DFT-HSE06 predicts that In₃Sc₄N₇ (space group No. 166) has an electron effective mass m* of 0.43 m_0. DFT-r2SCAN gives InRuBa₂O₆ (space group No. 225) (+1.5% isotropic strain within the (111) plane) (remark: not the ground state; without LO-TO splitting) a highest phonon wavenumber at q = 0 (without LO–TO splitting) of 739 cm^-1. DFT-r2SCAN predicts that In₂CuAg₃ (space group No. 6) ([001], [010] shear strain component = +0.75%) has an average nearest-neighbor distance of 2.854 Å, a shortest Ag–neighbor distance in the first coordination shell of 2.835 Å and a distance from Ag to its farthest first-shell neighbor of 3.112 Å. DFT-PBEsol gives MnFr₂Cl₆ (space group No. 225) an enthalpy of formation of -1.50 eV atom⁻¹. AM05 gives ordered Ga₂BiAs₀.₅Sb₀.₅ (space group No. 156) a calculated energy band gap of 0.00 eV. PET-OMat-S (machine-learned potential) gives HgSnSeTe (space group P3m1) a compression modulus of 26 GPa. DFT-r2SCAN gives InCuNi₂ (space group No. 139) a calculated energy band gap of 0.00 eV. r2SCAN-L gives Ni₂SrSi₂N (space group No. 139) a mean atomic volume of 14.6 Å³ per atom.